Computed values

Task: estimate the RPBE result for Ar diffusing interstitially in Co (space group Fm-3m) (ferromagnetic, transition state governing 3D diffusion (highest saddle), Ar bonded to 6 Co, relaxed Co host).
Answer: ħω of Ar (softer of two modes perpendicular to the path, fixed host) 34 meV and energy ħω of the higher of the two Ar modes transverse to the diffusion path (frozen lattice) 41 meV

Q: What does r²SCAN give for Ar bound to the Os vacancy in AlOs (space group Pm-3m) (Ar adjacent to 8 Al and 6 Os)?
A: The ħω_min of the three Ar normal modes (frozen host) is 21 meV, the Ar vibrational energy ħω (middle of three modes, frozen host lattice) is 21 meV and the highest vibrational mode energy ħω of Ar (host atoms fixed) is 21 meV.